Simulation summary

- O_i point defect near the interface of a-Al2O3 on a-InGa3Zn2O8, 6.4 Å into the amorphous InGa3Zn2O8 from interface 2, bonded to 1 O at charge +2, bonded to 1 Ga + 2 In + 1 Zn at charge -2: DFT-HSE06 (remark: one site in one model; shallow levels aren't counted; the defect moves or rebonds away from this site) stable defect charge at EF − EV = 0, with EV that of a-InGa3Zn2O8 2 e, equilibrium charge state at EF = EC in a-InGa3Zn2O8 -2 e